| Crystal | Case | Theory | Remark | Result |
|---|---|---|---|---|
| the reaction Al(CH3CH(CH2)CH3)2(dmap)* → Al(CH3CH(CH2)CH3)(dmap)* + CH3CH(CH2)CH3* on Al/Cu-terminated θ-CuAl2(101) | dmap: 1-dimethylamino-2-propoxide | rev-vdW-DF2 | this method puts whole depositions too far uphill | ΔrE for separately adsorbed species -0.43 eV |
| surface reaction CHC(CF3)(O)O_ads → CF3C(O)O_ads + CH_ads over Ir(100) | - | optB88-vdW//rev-vdW-DF2 | not checked against measurements | ΔrE for separately adsorbed species -1.13 eV |
| the reaction Ti(CH3)* + H* → Ti* + CH4* on Si/Ti-terminated Ti5Si3(0001) | - | rev-vdW-DF2 | this method puts whole depositions too far uphill; the program warned about an electronic state | ΔrE for separately adsorbed species 1.31 eV |
| Si4O5N2 in the amorphous state | reaction Si-O + H2 → Si-H + H-O of one molecule with one Si-O bond, at one 1.63 Å bond picked as typical, with the attacked Si bonded to 2 O and 2 N, and the leaving O to 2 Si at an angle of 152° to the bond | r2SCAN+rVV10 | this method missed its lab check on reaction energies; a learned potential made the glass | E(product) − E(empty glass) − E(free molecule) 2.10 eV |
| reaction MoCp2* → Mo(Cp)* + (Cp)* on Mo/Si-terminated tetragonal MoSi2(110) | - | rev-vdW-DF2 | this method puts whole depositions too far uphill | ΔrE for separately adsorbed species 0.05 eV |
| CH3CH2I(a) → CH2CH2I(a) + H(a) on the Ru(0001) surface with a preadsorbed chlorine density of 5.9 atoms/nm² | 1.02 nm² cell | optB88-vdW//rev-vdW-DF2 | not checked against measurements | ΔrE for separately adsorbed species 0.62 eV |
| cleavage of AlF2I* into AlFI* + F* on a D0₂₃ ZrAl3(110) slab terminated by Al | - | optB88-vdW//rev-vdW-DF2 | this method puts whole depositions too far uphill | ΔrE for separately adsorbed species 0.28 eV |
| the reaction cyclo[C(CHCH3)CHCHCHCH]* + O* → cyclo[C(CHCH2)CHCHCHCH]* + OH* on Rh(100) | - | rev-vdW-DF2 | not checked against measurements | ΔrE for separately adsorbed species -0.36 eV |
| ZnF2(110) carrying one additional ZnF2 formula unit | ligand transfer F* + HCl → Cl* + HF, which hands Cl to the added Zn atom (originally bonded to 5 F), 1.65 nm² cell | RPBE//r2SCAN+rVV10 | not checked against measurements; the product has a lower form | reaction energy from the strongest-bound state located to the separated products 0.52 eV |
| amorphous GeSe2 | reaction Ge-Se + NH3 → Ge-NH2 + H-Se of one molecule with one Ge-Se bond, at one 2.4 Å bond picked as typical, with the attacked Ge bonded to 4 Se, and the leaving Se to 2 Ge at an angle of 101° to the bond | PBE0-D3(BJ) on r2SCAN+rVV10 geometries | the same calculation in r2SCAN+rVV10 missed its lab check on reaction energies; a learned potential made the glass | E(product) − E(empty glass) − E(free molecule) 0.87 eV |
| the reaction Si3H8* → SiH3SiH2SiH2* + H* on Co/Si-terminated CoSi(100) precovered with 4.3 PF3 per nm² | 1.17 nm² cell | rev-vdW-DF2 | not checked against measurements; an adsorbed state may be short-lived | ΔrE for separately adsorbed species 0.01 eV |
| reaction Co(Me-amd)2* → Co(Me-amd)* + Me-amd* on Co(0001) | Me-amd: N,N'-dimethylacetamidinate | RPBE//rev-vdW-DF2 | this method puts whole depositions too far uphill | ΔrE for separately adsorbed species -0.59 eV |
| Al(CH3)3Cl* → Al(CH3)3* + Cl* on Ni(111) | - | rev-vdW-DF2 | this method puts whole depositions too far uphill; a bond is so stretched that an adsorbate may be little more than its pieces | ΔrE for separately adsorbed species -0.09 eV |
| the reaction Ti(CH3CH(CH3)O)* → Ti* + CH3CH(CH3)O* on Si/Ti-terminated C54-TiSi2(131) (axes a < b < c) | - | RPBE//rev-vdW-DF2 | this method puts whole depositions too far uphill | ΔrE for separately adsorbed species 0.51 eV |
| fluorinated α-Al2O3(0001), with 15.3 F per nm² | ligand transfer F* + Al(CH3)3 → CH3* + AlF(CH3)2, which hands CH3 to a top Al atom (originally bonded to 3 O and 3 F; already with 2 CH3 in place of as many F), 1.37 nm² cell | r2SCAN+rVV10 | not checked against measurements; a surface atom is also pulled from its site; other bonds change too | reaction energy ΔE = E(separated products) − E(separated reactants) 1.70 eV; ΔE_rxn (separated reactants → adsorbed products, before desorption) 0.50 eV; desorption energy of the volatile product 1.21 eV |
| the reaction Si2Cl6* → 2 SiCl3* on Sc/Si-terminated ScSi(010) (axes c < a < b) | - | r2SCAN+rVV10//rev-vdW-DF2 | not checked against measurements | ΔrE for separately adsorbed species -0.78 eV |